Computed values

LuBi<sub>2</sub>O<sub>4</sub>Br (space group P4/mmm), at 300 K | r2SCAN | lattice thermal conductivity within one 100 nm grain (a) 6.2 W/(m K) | lattice thermal conductivity within one 100 nm grain (b) 6.2 W/(m K) | lattice thermal conductivity within one 100 nm grain (c) 0.82 W/(m K)
RuBi<sub>4</sub>I<sub>2</sub> (space group I4/m) | r2SCAN | band edge's slope at 300 K (conduction edge at a fixed lattice) -0.15 meV/K | band edge's zero point shift (conduction edge at a fixed lattice) -21 meV | band edge's shift at 300 K (conduction edge at a fixed lattice) -57 meV